Computed values

Within HSE06 hybrid DFT, interstitial O in amorphous InGaZnO4 of low density (4.75 g/cm³) (at a site where it rests at charge 0 as a peroxide ion, with O bonded to Ga at 1.89 Å, In at 2.15 Å, and O bonded to Zn at 2.05 Å, In at 2.22 Å) (remark: a learned potential made the glass; not checked against measurements, and a related check on crystals missed; the RPA puts such levels lower in energy; one site in one model; includes a lasting rearrangement of the glass) is found to have a (0/2−) CTL below the CBM of 1.26 eV.